DFT results

| formula | symmetry | theory | cell volume per atom [Å³/atom] |
|---|---|---|---|
| SnSrTeO6 | #149 | hybrid DFT (HSE06) | 15 |